tetragonal FeScC₂ (space group P4/nmm) by r²SCAN => incompressibility 178 GPa
tetragonal Mg₅OS₄ (space group I4̄m2) by r²SCAN => incompressibility 65 GPa